Calculated properties

reaction Co(acac)3(g) + 2 SiHCl3(g) + 21/2 H2(g) → CoSi2(s) + 2 CH3CCH(g) + 9/2 C2H4(g) + 6 HCl(g) + 6 H2O(g), acac: acetylacetonate; optB88-vdW//rev-vdW-DF2 (remark: this method missed its lab check, putting depositions too far uphill); reaction energy from total electronic energies 8.17 eV; ΔG_rxn (200 °C, each gas at 1 bar) 4.01 eV; ΔG_rxn (300 °C, each gas at 1 bar) 2.98 eV; ΔG_rxn (400 °C, each gas at 1 bar) 1.99 eV
Ge(100)-(2×1):Br with one Br per dimer atom, etch step (*Ge)GeBr3 + HCl(g) → *GeH + GeBr3Cl(g) (HCl breaking the last Ge-Ge back bond; once the site has reacted with 2 Br2), 1.28 nm² surface cell; RPBE//r2SCAN+rVV10 (remark: not checked against measurements; includes the strain of a crowded layer); pre-reaction adsorption energy (negative = favorable) 0.03 eV
monoclinic HfO2, complex formed by Si incorporated on the Hf sublattice and W incorporated on the Hf sublattice, spin state with total moment 1 μB for defect charge +1 and 2 μB for defect charge 0, metastable form of the defect at charge +1; r2SCAN meta-GGA; configuration coordinate displacement ΔQ for the +1/0 transition 1.70 amu^½ Å; maximum atomic displacement between charge states +1 and 0 0.11 Å
dried amorphous SiO2, with strained, exposed Si and 1.4 free OH per nm², C atom (bonded to H and 2 C; one of 5 alike) of intact adsorbed SiPh(OMe)3, coverage 0.69 per nm²; r2SCAN on r2SCAN+rVV10 geometries (remark: one small patch, and a learned potential made the glass; the surface is metastable, as it has a lower form; at best metastable, as a reacted form is lower); Bader atomic charge q(C) in the electronic ground state 0.05 e; Bader charge on C in the core-hole state, including the charge of the hole -1.23 e; core-hole-induced increase in the adsorbate's Bader electron count (overestimates CT) 0.05; range of initial-state C 1s core-level shifts among like atoms (max − min) 0.24 eV